Simulation summary

We ran PBE+D4 on trigonal ordered In0.25Ga0.75As (#156) (remark: doubtful: it includes the strain energy of another functional's geometry) and found that its ΔH_mix relative to InAs (P63mc) and GaAs (P63mc) is 24.88 meV atom⁻¹.